Calculated properties

formula	space group	functional	calculated Eg^dir [eV]	Hill shear modulus [GPa]	polycrystalline Young's modulus (Hill) [GPa]	VRH Poisson's ratio
ordered Zn0.5Cd0.5AlBr4	No. 1	HSE06+D3(BJ)	3.907	7.71	19.04	0.235